Mg₂CdHgSe₄ (Cm)
functional: DFT (r2SCAN)
hole mass (harmonic mean over directions): 0.371 m_e

CdBi2 (I4122)
functional: DFT (r2SCAN)
remark: doubtful
density of states within about 0.4 eV of the Fermi level: 0.256 states/eV per atom

Y₃Au₂Ag₃ (P6̄2m)
functional: DFT (PBEsol)
elastic constant C33: 111.5 GPa
elastic constant C44: 38.00 GPa
Poisson's ratio (Hill average): 0.328
longitudinal speed of sound in a polycrystal: 3.743 km/s
transverse speed of sound in a polycrystal: 1.893 km/s
elastic Debye temperature: 225.9 K

Ag₂CdSnS₄ (Pm), S-site Br (site 2 of 4), 1 in 16
functional: DFT (PBEsol)
theoretical widest gap near the Fermi level: 0.640 eV
theoretical gap between filled and empty levels: 0.000 eV

(010)-oriented monoclinic La₂CoMnO₆ surface, 5.4 Å film
functional: hybrid DFT (HSE06)
electron affinity: 4.36 eV

(110)-oriented Nb₂CN surface (Cmc2₁), 8.2 Å film
functional: DFT (LDA)
remark: doubtful: it includes the strain energy of another functional's geometry
surface energy: 3.07 J/m2

NbVMn2, (110) film, about 10 Å thick, with Re for the outermost Mn
functional: rev-vdW-DF2
density of states within about 0.2 eV of the Fermi level: 0.812 states/eV per atom

MoZn₆ (Fm3̄m), Zn-site Au, 1 in 24
functional: vdW-DF3-opt1
remark: doubtful: it includes the strain energy of another functional's geometry
substitution energy: 0.36 eV

(101)-oriented Ni₅Cu surface (P4/mmm), 9.6 Å film
functional: hybrid DFT (HSE06)
remark: doubtful: it includes the strain energy of another functional's geometry
surface energy: 1.18 J/m2

YScZnIn (F4̄3m)
functional: r2SCAN+rVV10
volume: 22.3 Å³/atom

TeSe2 (R-3m)
functional: HISS
theoretical band gap: 0.66 eV

(001)-oriented SrMg₂Pt surface (Cmcm), 8.1 Å film
functional: v2-sregTM
theoretical band gap: 0.00 eV